Simulation summary

When rhombohedral Ba2TlSbO6 (R-3) is calculated with DFT (LDA) (remark: without LO-TO splitting), the top zone-centre optical mode is 677 cm⁻¹.